Simulation summary

formula, space group, system, functional, remark, "κ_l,avg (600 K, BTE, r2SCAN+U, mass of one element modified) [W m⁻¹ K⁻¹]", maximum directional κ_lat at T = 600 K from the phonon BTE with r²SCAN+U force constants and an artificial mass for one element [W m⁻¹ K⁻¹], minimum over directions of the lattice thermal conductivity κ_l at 600 K from r2SCAN+U Boltzmann transport with mass substitution on one element [W m⁻¹ K⁻¹], max/min anisotropy of κ_lat at 600 K from the r2SCAN+U phonon BTE with mass substitution on one element, "directionally averaged lattice thermal conductivity of the isotopically pure crystal at 600 K from the Boltzmann transport equation using r²SCAN+U, with an altered atomic mass for one element [W m⁻¹ K⁻¹]", "a-axis lattice thermal conductivity at 600 K (BTE, r2SCAN+U, atomic mass of one element modified) [W m⁻¹ K⁻¹]"
spinel magnesium chromite, -, "temperature: 600, mass of: Mg, mass: 200.0", "Boltzmann equation in r2SCAN+U, with Mg's mass set to 200", without scattering by spins, 15.46, 15.46, 15.46, 1.00, 16.24, 15.46
CrAlO3, R3c, "temperature: 600, mass of: Al, mass: 52.0", "Boltzmann equation in r2SCAN+U, with Al's mass set to 52", without scattering by spins, 12.74, 13.53, 12.35, 1.10, 12.76, 12.35